First-principles data

| Crystal | Space group | Case | Functional | Bulk resistivity at room temperature [micro-ohm cm] | measured |
|---|---|---|---|---|---|
| V2AlC MAX phase | P63/mmc | - | PBEsol | 16.2 | resistivity = 25 μΩ cm (211 MAX phase, 300 K) |
| V$_{2}$WTa$_{2}$ | R$\bar{3}$m | keeping the V$_{2}$WMo$_{2}$ lattice | r²SCAN | 16.5 | - |
| Sr$_{4}$MgAg | P4/mmm | - | PBEsol | 27.9 | - |
| VNb$_{3}$ | Fm$\bar{3}$m | - | PBEsol | 23.1 | - |